Simulation summary

We ran DFT (r2SCAN) on Al at the fcc Cu Σ27(115)[1-10] symmetric tilt grain boundary (Cu substitutional site, 2.0 Å off the boundary plane, 1 solute/1.00 nm²) (remark: this method missed its lab check) and found that its segregation energy relative to a substitutional site in bulk Cu (negative = favorable segregation) is -0.02 eV.